First-principles data

At the DFT-r2SCAN level, Pb_Al in ZnGa8Al2 (No. 65) (1 in 6) (remark: doubtful: the cells may differ in a second way, such as a distortion that only some of them made, so their differences needn't come from the stated change) shows a D(E) averaged from about 0.4 eV below to about 0.4 eV above E_F of 0.337 states/eV per atom.

At the DFT-PBEsol level, a neutral Si vacancy (site 6 of 6) in SnSi3 (P3m1) (32-atom cell) shows a D(E) averaged from about 0.4 eV below to about 0.4 eV above E_F of 0.211 states/eV per atom.

At the HISS level, neutral v_La (site 1 of 3) in La7Ir3 (No. 186) (40-atom cell) shows a D(E) averaged from about 0.4 eV below to about 0.4 eV above E_F of 0.847 states/eV per atom.

According to r²SCAN+SOC, Ge substituting for Al (site 2 of 7) in WAl4 (Cm) (1 in 24) has a D(E) averaged from about 0.4 eV below to about 0.4 eV above E_F of 0.251 states/eV per atom.

According to DFT-PBEsol, Be_Fe in iron monoboride (No. 63) (1 in 12) has a D(E) averaged from about 0.4 eV below to about 0.4 eV above E_F of 0.654 states/eV per atom, a spin polarization near E_F of -38.20 %, a net magnetic moment of the simulation cell (spin only) of 9.04 μ_B and a largest local spin magnetic moment μ_spin of 1.197 μ_B.

At the DFT-HSE06 level, P substituting for Se in Y4CuSeS2 (P2/m) (1 in 4) shows a D(E) averaged from about 0.4 eV below to about 0.4 eV above E_F of 0.434 states/eV per atom.

At the DFT-r2SCAN level, Al_Mg (next to 4 Ag and 2 Mg) in Sr2Mg3Ag2 (No. 12) (1 in 12) shows a D(E) averaged from about 0.4 eV below to about 0.4 eV above E_F of 0.517 states/eV per atom.

At the HSE03 level, Ti_Ta (site 1 of 2) in Ta4Cr3C7 (No. 146) (1 in 8) shows a D(E) averaged from about 0.4 eV below to about 0.4 eV above E_F of 0.148 states/eV per atom, a spin polarization near E_F of 0.28 %, a net magnetic moment of the simulation cell (spin only) of 16.02 μ_B and a largest local spin magnetic moment μ_spin of 2.540 μ_B.

At the DFT-HSE06 level, Ti2MoSeTe5 (No. 8) shows a D(E) averaged from about 0.4 eV below to about 0.4 eV above E_F of 0.496 states/eV per atom.

According to DFT-HSE06, Ge substituting for Si in A15 W3Si (Pm-3n) (12.5% Ge) has a D(E) averaged from about 0.4 eV below to about 0.4 eV above E_F of 0.354 states/eV per atom.

According to vdW-DF2, neutral Ag_i in Sr2AgCu3P4 (No. 115) (30-atom cell) has a D(E) averaged from about 0.4 eV below to about 0.4 eV above E_F of 0.328 states/eV per atom.

At the DFT (LDA) level, Nb_W (next to 10 Si) in TaW3GeSi7 (No. 99) (16.7% Nb) shows a D(E) averaged from about 0.4 eV below to about 0.4 eV above E_F of 0.239 states/eV per atom.

According to DFT-HSE06, Rh6Al6Si2Ge (No. 148) has a D(E) averaged from about 0.4 eV below to about 0.4 eV above E_F of 0.316 states/eV per atom and a formation energy referenced to the P-3m1 phases of Rh2Al2Si and Rh2Al2Ge of 1.175 meV per atom.

According to DFT-r2SCAN, Pd substituting for Au in Au2Cu (I4/mmm) (1 in 18) (remark: doubtful: the cells may differ in a second way, such as a distortion that only some of them made, so their differences needn't come from the stated change) has a D(E) averaged from about 0.4 eV below to about 0.4 eV above E_F of 0.252 states/eV per atom.

At the r²SCAN+D3(BJ)-ATM+SOC level, Ti3Pt2PdZnIn2 (No. 38) shows a D(E) averaged from about 0.4 eV below to about 0.4 eV above E_F of 0.654 states/eV per atom.

At the DFT-PBEsol level, ScAl2 (No. 194) shows a D(E) averaged from about 0.4 eV below to about 0.4 eV above E_F of 0.602 states/eV per atom.

At the SOGGA level, B_N (next to 4 Hf and 2 Zr) in Hf2ZrTiN4 (No. 123) (1 in 16) shows a D(E) averaged from about 0.4 eV below to about 0.4 eV above E_F of 0.380 states/eV per atom.

According to DFT-r2SCAN, Li_Fe (8-fold site) in Fe5Si3 (No. 193) (3.33% Li) has a D(E) averaged from about 0.4 eV below to about 0.4 eV above E_F of 0.670 states/eV per atom, a spin polarization near E_F of -54.24 %, a net magnetic moment of the simulation cell (spin only) of 50.46 μ_B and a largest local spin magnetic moment μ_spin of 2.173 μ_B.

At the GAM level, NiCuSn2 (Pmma) shows a D(E) averaged from about 0.4 eV below to about 0.4 eV above E_F of 0.470 states/eV per atom.

According to r²SCAN+SOC, LaFeAl4 (Pmma) has a D(E) averaged from about 0.4 eV below to about 0.4 eV above E_F of 0.560 states/eV per atom.

At the DFT-r2SCAN level, Co7Cu3 (No. 38) shows a D(E) averaged from about 0.4 eV below to about 0.4 eV above E_F of 0.754 states/eV per atom, a spin polarization near E_F of -63.79 % and a largest local spin magnetic moment μ_spin of 1.882 μ_B.

According to r²SCAN+rVV10, Ti3MoCo2Ge3 (No. 38) has a D(E) averaged from about 0.4 eV below to about 0.4 eV above E_F of 0.565 states/eV per atom.

At the DFT-HSE06 level, Mn3Ir2Pt10Ga (Pmm2) (close pair) shows a D(E) averaged from about 0.4 eV below to about 0.4 eV above E_F of 0.464 states/eV per atom, a spin polarization near E_F of 10.20 %, a net magnetic moment of the simulation cell (spin only) of 14.18 μ_B and a largest local spin magnetic moment μ_spin of 4.342 μ_B.

According to DFT-r2SCAN, MgHfCuZn (No. 216) (remark: doubtful) has a D(E) averaged from about 0.4 eV below to about 0.4 eV above E_F of 0.357 states/eV per atom.

According to OFR2, PrNi4Cd (No. 216) has a D(E) averaged from about 0.4 eV below to about 0.4 eV above E_F of 1.247 states/eV per atom, a spin polarization near E_F of 58.32 % and a largest local spin magnetic moment μ_spin of 1.734 μ_B.

According to SOGGA, neutral Sb_Ru in half-Heusler HfRuSb (24-atom cell) has a D(E) averaged from about 0.4 eV below to about 0.4 eV above E_F of 0.443 states/eV per atom.

According to DFT-r2SCAN, Ca3InO (No. 221) has a D(E) averaged from about 0.4 eV below to about 0.4 eV above E_F of 0.512 states/eV per atom.

According to DFT-HSE06, Ca2Au3InAl4 (No. 115) has a D(E) averaged from about 0.4 eV below to about 0.4 eV above E_F of 0.334 states/eV per atom.

According to DFT-r2SCAN, Ge2SiC (R3m) has a D(E) averaged from about 0.4 eV below to about 0.4 eV above E_F of 0.098 states/eV per atom.

According to DFT-r2SCAN, Al_Au in bcc gold (1 in 32) has a D(E) averaged from about 0.4 eV below to about 0.4 eV above E_F of 0.278 states/eV per atom.

At the HISS level, a neutral Sb interstitial in La3Sb (Pm-3m) (32-atom cell) shows a D(E) averaged from about 0.4 eV below to about 0.4 eV above E_F of 0.825 states/eV per atom.

At the rev-vdW-DF2 level, neutral v_Al (next to 6 Al and 6 Cu) in η2-AlCu (30-atom cell) shows a D(E) averaged from about 0.4 eV below to about 0.4 eV above E_F of 0.234 states/eV per atom.